rev-vdW-DF2 predicts that a sheet of FeCl2 in R-3m (3 layers) has a cleavage energy E_cl of 0.24 J m-2.
PET-OMat-S+D3(BJ) (machine-learned potential) gives a freestanding sheet of monoclinic In4Te2SeS in Pm (2 layers) a cleavage energy E_cl of 0.31 J m-2.